Computed values

Formula	System	Theory	Remark	Result
MoOF4* dissociation to MoOF3* + F* on C2H5/Mo(110) with 3.6 C2H5 species/nm²	1.12 nm² surface supercell	rev-vdW-DF2	the barrier may be too high, as the path starts above the reactants' lowest state	r(Mo···F) of the scissile bond in the transition structure 2.42 Å; abs(ν_imag) at the TS, rigid slab 149 cm⁻¹; net atomic Bader charges summed over the adsorbate in the transition state -2.19 e; ZPE correction to the forward barrier -0.03 eV
substitutional C on an O site with added H near the amorphous Al2O3/amorphous InGaZn4O7 interface	distance from interface 1 into the amorphous InGaZn4O7: 6.6 Å	r2SCAN meta-GGA	one site in one model; a metastable level in HSE06; the glass itself may hold the carrier; the passivant doesn't stay bonded at the defect; includes a wider rearrangement of the stack; the same calculation in HSE06 missed its lab check	E_t − E_v (0/-1), a-InGaZn4O7 0.86 eV
initially bare MgO(100), then modified (O replaced by 2 F: 0.7 per nm²)	recoil ejection of F from the surface, kick along the outward normal to the F atom, which has 2 F-Mg bonds to the surface and is outermost, 1.41 nm² cell at 0 K, one trajectory after a recoil of 7.186 eV	r2SCAN molecular dynamics	-	F restoring force (t = 6.42 fs) 2.06 eV/Å; F restoring force (t = 13.35 fs) 2.04 eV/Å; F restoring force (t = 19.68 fs) 1.60 eV/Å; F restoring force (t = 27.95 fs) 1.02 eV/Å; F restoring force (t = 35.35 fs) 0.77 eV/Å
SiO2(101) surface (α-cristobalite) bearing 4.9 OH/nm² as single silanols	reaction O-SbI2* + H2O → O-SbI(OH)* + HI (co-reactant's ligand exchange; following O-H* + SbI3 → O-SbI2* + HI; the grafted Sb is bonded to one O of the surface), surface cell area 1.63 nm²	transition-state theory on ωB97M-V//r2SCAN+rVV10	r2SCAN+rVV10 missed its lab check on barriers; a lower path may exist; the products lie above the transition state	decadic logarithm of the rate per available site in 1/s, from the gas phase over the barrier, at 1 Torr and 100 °C -5.6; decadic logarithm of the rate per available site in 1/s, from the gas phase over the barrier, at 1 Torr and 200 °C -4.2; decadic logarithm of the rate per available site in 1/s, from the gas phase over the barrier, at 1 Torr and 300 °C -3.3; decadic logarithm of the rate per available site in 1/s, from the gas phase over the barrier, at 1 Torr and 400 °C -2.6; base-10 logarithm of the rate constant (s⁻¹) at 100 °C, with the adsorbed state as the initial state -3.0; base-10 logarithm of the rate constant (s⁻¹) at 200 °C, with the adsorbed state as the initial state 0.1
RuCp2 adsorbed on Al/Ru-terminated RuAl(110)	-	detailed balance with unit sticking on optB88-vdW//rev-vdW-DF2	the same calculation in rev-vdW-DF2 missed its lab check on binding energies	desorption rate constant at 200 °C, log10(k/s⁻¹) 7.4; desorption rate constant at 300 °C, log10(k/s⁻¹) 8.9; desorption rate constant at 400 °C, log10(k/s⁻¹) 10.0
hydroxylated α-Al2O3(0001) with 15.3 bridging OH per nm²	reaction OH* + H2O2 → OOH* + H2O (surface group's replacement), 1.37 nm² surface cell	HSE06-D3(BJ)//r2SCAN+rVV10	not checked against measurements; a lower path may exist; the path ends above the lowest product, and the step's own rise may be far lower; the product isn't quite the equation's	maximum rise in energy from any state to a later one on the full reaction and desorption profile 3.08 eV
zinc-blende Si0.5Ge0.5	Hg_Si center, an ordered alloy, charge +1, spin 3/2, about Td symmetry, nucleus: Si with 4 Ge at 2.40 Å, 6.8 Å from the atom with the most spin, mean of 12 alike, the higher in isotropic coupling's size of 2 such	DD-PBE0 on HSE06 geometries	the ground state is unsure; probably depends on the cell's size; sensitive to the k-mesh; the isotropic part lacks core polarization	Fermi-contact hyperfine coupling a for silicon-29 0.88 MHz; silicon-29 dipolar hyperfine coupling constant (A∥ − A_iso)/2 -0.20 MHz
gaseous SiCl2(NCO)	name: dichloro(isocyanato)silicon	binary-encounter-Bethe (BEB) theory on G0W0 levels//ωB97X-D3(BJ)	this method missed its lab check	maximum total EI cross section 13.8 Å²
interstitial O atom in the vicinity of the a-Al2O3/a-InGaZnO4 interface	0.5 Å deep in a-InGaZnO4 from interface 2, 1 O + 1 Zn bonded in charge state +2, 1 Al + 2 In + 1 Zn bonded in charge state -2	r2SCAN meta-GGA	one site in one model; not converged with the cell's size; its depth differs with its charge; the same calculation in HSE06 missed its lab check	effective correlation energy U_eff at charge state 0 0.11 eV
uncovered (111) face of copper	Cl atom (bonded to Al, and to Cu of the surface; one of 2 alike) of intact adsorbed AlMeCl2, θ = 1.14 nm⁻²	r2SCAN ΔSCF on r2SCAN+rVV10 geometries	not checked against measurements	core-level Cl 2p3/2 binding-energy shift (relative to Cl bonded to Al in gaseous AlMeCl2, after adding the adsorbate-free surface's work function) -2.47 eV; initial-state part of the Cl 2p3/2 shift (relative to Cl bonded to Al in gaseous AlMeCl2, after adding the adsorbate-free surface's work function) 0.43 eV; final-state (screening) part of the Cl 2p3/2 shift (relative to Cl bonded to Al in gaseous AlMeCl2, after adding the adsorbate-free surface's work function) -2.90 eV
a-GaZnO (Ga:Zn = 1:2)	O atom (bonded to 1 Ga and 2 Zn; to 1 Ga and 3 Zn without the defect; 2.89 Å from the defect) at an O vacancy (charge 0; the missing O was bonded to 1 Ga and 3 Zn; nearest metals Zn at 1.4 Å, Zn at 1.8 Å, Zn at 1.8 Å, Ga at 3.2 Å and Zn at 3.2 Å)	r2SCAN meta-GGA	such values missed their lab check; a learned potential made the glass; includes a lasting rearrangement of the glass; the sign means little, as η is near 1	¹⁷O quadrupole coupling constant (C_Q) 3.87 MHz; asymmetry parameter η of the electric field gradient tensor 0.99
(111)-oriented rock-salt MgO/ZnO superlattice	layers 2 and 1 cation planes thick, unstressed P-3m1 cell, pseudo-cubic axes ordered a ≤ b ≤ c	DFT-LDA	not checked against measurements	lattice constant a 4.180 Å; length of lattice vector b 4.180 Å; c lattice parameter 4.180 Å; formula-unit volume 18.26 Å3; maximum deviation of the cell angles from 90° 0.2 degrees